First-principles data

Task: estimate the HSE06 result for the Ta_Si defect in Si (silicon) (charge -1, spin 1, about Td symmetry, nucleus: Si with 3 Si at 2.34 Å and 1 Ta at 2.49 Å, 2.49 Å from the atom with the most spin, mean of 4 alike) (remark: the isotropic part lacks core polarization).
Answer: isotropic ²⁹Si hyperfine coupling a 28.5 MHz and axial ²⁹Si hyperfine coupling b (A∥ = a + 2b) 0.59 MHz

Task: estimate the HSE06 result for the V_Si–Ti_Si center in 4H-silicon carbide (4H polytype, charge -2, spin 1, on the hexagonal site of Si and the quasi-cubic site of Si, about Cs symmetry, nucleus: Si with 4 C at 1.83 to 1.91 Å, 1.83 Å from the atom with the most spin, mean of 2 alike, the 3rd highest in isotropic coupling's size of 3 such) (remark: the isotropic part lacks core polarization).
Answer: isotropic ²⁹Si hyperfine coupling a 11.3 MHz and axial ²⁹Si hyperfine coupling b (A∥ = a + 2b) -0.47 MHz